Calculated properties

Crystal & Symmetry & System & Method & Remark & Result \\
\hline
HfSi2 & Cmcm & 0.2 at.% excess Hf & r2SCAN + transition-state theory with r2SCAN vibrations & this method missed its lab check on diffusion in compounds; a lower path may exist & diffusion activation energy Q of Hf in the c direction at 300 °C (net atomic transport, not tracer) 2.90 eV; log10 of the mass-transport (non-tracer) diffusion coefficient of Hf along the c axis in cm²/s at 100 °C -45.0; log10 of the mass-transport (non-tracer) diffusion coefficient of Hf along the c axis in cm²/s at 300 °C -31.3; log10 of the mass-transport (non-tracer) diffusion coefficient of Hf along the c axis in cm²/s at 400 °C -27.5; D_0 of Hf for net transport (not tracer), ∥ c 2e-06 cm²/s; activation volume ΔV* of the net-transport diffusion coefficient of Hf along c (not the tracer coefficient) -1.61 atomic volumes \\
HfAl & Cmcm & 0.2 at.% excess Al & PBEsol + transition-state theory with r2SCAN vibrations & the same calculation in r2SCAN missed its lab check on diffusion in compounds; a lower path may exist & activation energy for net-transport (not tracer) diffusion of Hf along the a axis at 300 °C 3.92 eV; log10 of the mass-transport (non-tracer) diffusion coefficient of Hf along the a axis in cm²/s at 100 °C -55.6; log10 of the mass-transport (non-tracer) diffusion coefficient of Hf along the a axis in cm²/s at 300 °C -37.4; log10 of the mass-transport (non-tracer) diffusion coefficient of Hf along the a axis in cm²/s at 400 °C -32.2 \\